| Crystal | Symmetry | System | Functional | Result |
|---|---|---|---|---|
| cubic NiAlSn | F-43m, #216 | on the lattice of NiAlGe | MACE-MPA-0 (machine-learned potential) | shear modulus (VRH average) 64.05 GPa; E_VRH 174.2 GPa; elastic constant C11 298.7 GPa; elastic constant C12 160.9 GPa; elastic constant C44 61.01 GPa; Poisson's ratio (Voigt–Reuss–Hill average) 0.360 |
| triclinic C52H46O4 | P-1, #2 | at 3 GPa | r2SCAN+D3(BJ) | lowest optical phonon frequency at Γ (imaginary shown as negative) 49.78 cm⁻¹ |